Calculated properties

ZrO2 in P21/c, baddeleyite structure, axes a < b < c, β = 99°, in tension along [001], other stresses relaxed by DFT (PBEsol) => true tensile stress (at 1% tensile strain) 1.80 GPa, true tensile stress (at 2.5% tensile strain) 5.16 GPa, true tensile stress (at 5% tensile strain) 11.2 GPa, true tensile stress (at 7.5% tensile strain) 16.3 GPa, true tensile stress (at 8.8% tensile strain) 17.8 GPa, true tensile stress (at 9.4% tensile strain) 18.2 GPa
Rh2Si (rhodium silicide) in Pnma, Co2Si structure with b < a < c, under uniaxial tensile stress in the [010] direction by RPBE (remark: past the first instability in r2SCAN) => true tensile stress (at 12.5% tensile strain) 16.3 GPa, true tensile stress (at 15% tensile strain) 17.7 GPa, true tensile stress (at 17.5% tensile strain) 18.5 GPa, true tensile stress (at 18.8% tensile strain) 18.2 GPa, true tensile stress (at 20% tensile strain) 17.1 GPa
HfSi2 in Cmcm, C49 structure, axes c < a < b, in tension along [010], other stresses relaxed by DFT (PBEsol) => true tensile stress (at 15% tensile strain) 17.2 GPa, true tensile stress (at 17.5% tensile strain) 18.7 GPa, true tensile stress (at 20% tensile strain) 19.5 GPa, true tensile stress (at 21.4% tensile strain) 19.6 GPa, true tensile stress (at 22.5% tensile strain) 19.5 GPa, true tensile stress (at 23.8% tensile strain) 19.2 GPa
titanium monoaluminide in P4/mmm, L1_0 structure, uniaxial strain normal to (110), lateral lattice fixed by DFT (PBEsol) => true tensile stress (at 1.2% tensile strain) 2.35 GPa, true tensile stress (at 3% tensile strain) 5.54 GPa, true tensile stress (at 6% tensile strain) 9.93 GPa, true tensile stress (at 9% tensile strain) 13.3 GPa
gallium(III) antimonide in F-43m, under uniaxial tension along [100], all other stress components relaxed by RPBE => true tensile stress (at 30% tensile strain) 10.0 GPa, true tensile stress (at 32.5% tensile strain) 9.37 GPa
ruthenium monosilicide in Pm-3m, one-dimensional strain normal to (111), laterally clamped by RPBE (remark: past the first instability in r2SCAN) => true tensile stress (at 45% tensile strain) 30.5 GPa, true tensile stress (at 48% tensile strain) 30.5 GPa, true tensile stress (at 51% tensile strain) 30.5 GPa, true tensile stress (at 54% tensile strain) 30.5 GPa, true tensile stress (at 57% tensile strain) 30.4 GPa, true tensile stress (at 60% tensile strain) 30.3 GPa
elemental iron in Im-3m, under uniaxial tension along [110], all other stress components relaxed by DFT (r2SCAN) (remark: functionals differ widely for this metal; past the first instability in PBEsol) => true tensile stress (at 15% tensile strain) 25.4 GPa, true tensile stress (at 17.5% tensile strain) 28.7 GPa, true tensile stress (at 20% tensile strain) 31.3 GPa, true tensile stress (at 22.5% tensile strain) 33.3 GPa, true tensile stress (at 25% tensile strain) 34.7 GPa, true tensile stress (at 27.5% tensile strain) 35.7 GPa
NbAl3 in I4/mmm, D022 structure, in tension along [001], other stresses relaxed by RPBE => true tensile stress (at 15% tensile strain) 24.9 GPa
metallic rhodium in Fm-3m, one-dimensional strain normal to (110), laterally clamped by DFT (r2SCAN) (remark: run without spin, though a magnetic state lies lower at the highest stress; past the first instability in r2SCAN) => true tensile stress (at 12% tensile strain) 31.8 GPa, true tensile stress (at 15% tensile strain) 33.7 GPa, true tensile stress (at 18% tensile strain) 34.5 GPa, true tensile stress (at 21% tensile strain) 34.6 GPa, true tensile stress (at 24% tensile strain) 34.5 GPa, true tensile stress (at 27% tensile strain) 34.6 GPa
elemental ruthenium in Fm-3m, one-dimensional strain normal to (111), laterally clamped by DFT (PBEsol) (remark: past the first instability in r2SCAN) => true tensile stress (at 24% tensile strain) 55.6 GPa, true tensile stress (at 27% tensile strain) 53.5 GPa
TiN in Fm-3m, ordered alloy with Ir on 1 of 8 Ti sites, neutral Ti7IrN8 cell of symmetry Fm-3m, in tension along [100], other stresses relaxed by DFT (r2SCAN) => true tensile stress (at 1% tensile strain) 3.19 GPa, true tensile stress (at 1.75% tensile strain) 4.34 GPa, true tensile stress (at 2.5% tensile strain) 4.51 GPa, true tensile stress (at 5% tensile strain) 6.64 GPa, true tensile stress (at 7.5% tensile strain) 8.62 GPa, true tensile stress (at 10% tensile strain) 12.6 GPa
aluminium nitride in P6_3mc, periodically ordered alloy containing 1 Y_Al per 4 Al lattice sites, WZ structure, P3m1 Al3YN4 cell, charge state q = 0, Y substituted on whole (0001) planes, tension ∥ [0001], other σij = 0 by RPBE (remark: the cell distorts with no load, and only one orientation of that was followed; a plane has slipped, so the cell is no longer wurtzite) => true tensile stress (at 13.2% tensile strain) 27.6 GPa
Mo3Al in Pm-3n, Cr3Si-type structure, in tension along [111], other stresses relaxed by RPBE => true tensile stress (at 1% tensile strain) 2.58 GPa, true tensile stress (at 2.5% tensile strain) 6.26 GPa, true tensile stress (at 5% tensile strain) 11.9 GPa, true tensile stress (at 7.5% tensile strain) 16.8 GPa, true tensile stress (at 10% tensile strain) 21.0 GPa, true tensile stress (at 12.5% tensile strain) 24.4 GPa
TaAl3 in I4/mmm, D022 structure, under a constant hydrostatic tension of 2 GPa, in tension along [001], other stresses relaxed, stress and strain counted from the hydrostatic state by DFT (r2SCAN) => true tensile stress (at 1% tensile strain) 2.68 GPa, true tensile stress (at 2.5% tensile strain) 6.49 GPa, true tensile stress (at 5% tensile strain) 12.3 GPa, true tensile stress (at 7.5% tensile strain) 17.3 GPa, true tensile stress (at 10% tensile strain) 21.5 GPa, true tensile stress (at 12.5% tensile strain) 24.9 GPa
magnesium difluoride in P4_2/mnm, rutile-type, [110] uniaxial tension, all other stress components relaxed by DFT (PBEsol) (remark: past the first instability in r2SCAN) => true tensile stress (at 10% tensile strain) 12.4 GPa, true tensile stress (at 12.5% tensile strain) 13.3 GPa, true tensile stress (at 15% tensile strain) 13.6 GPa, true tensile stress (at 17.5% tensile strain) 13.2 GPa